DFT results

According to HSE06 with spin-orbit coupling where it matters, at 300 K, ZnBeO2 [Pna21] has a HSE06 electron DOS mass of 0.40 m_e. According to HSE06 with spin-orbit coupling where it matters, at 300 K, Li2ZnSiTe4 [I-42m] (carriers: electrons) has a HSE06 electron DOS mass of 0.48 m_e. According to HSE06 with spin-orbit coupling where it matters, at 300 K, NdBi2O4Cl [P4/mmm] (carriers: electrons) (remark: without spin-orbit coupling) has a HSE06 electron DOS mass of 0.31 m_e. According to HSE06 with spin-orbit coupling where it matters, at 300 K, CuIn2AsTe2 [I-4m2] has a HSE06 electron DOS mass of 0.05 m_e. According to HSE06 with spin-orbit coupling where it matters, at 300 K, SrZnO2 [Pnma] has a HSE06 electron DOS mass of 0.35 m_e.